Calculated properties

- aqueous [Au(C3H4N2)2]⁺, linear, singlet, ligand bound by 2 ring N, protonated at ring N ×2; ligand, in any protonation state: pyrazole: ωB97M-V/SMD//B3LYP-D4 with no outer waters partial charge on Au from IAO population analysis 0.51 e, mean intrinsic atomic orbital charge per pyrazole ligand 0.25 e, q_IAO(most positive H) 0.383 e
- monoanion [Au(NO3)(OH)]⁻ in water solution, linear, singlet, ligand bound by 1 O; ligand, in any protonation state: nitrate: ωB97M-V/SMD//B3LYP-D4 with no outer waters partial charge on Au from IAO population analysis 0.49 e, net charge on the NO3 ligand from IAO population analysis -0.81 e, net charge of the coordinated OH group in the intrinsic atomic orbital basis -0.68 e, q_IAO(most positive H) 0.382 e